Simulation summary

TASK gives TaMo$_2$TiS$_8$ (P-6m2) a mean density of states in a window of roughly ±0.4 eV centred on E$_F$ of 0.279 states/eV per atom.
DFT (PBEsol) predicts that MgLiRbSe$_2$ (I-4m2) has an atomic volume of 26 Å^3/atom.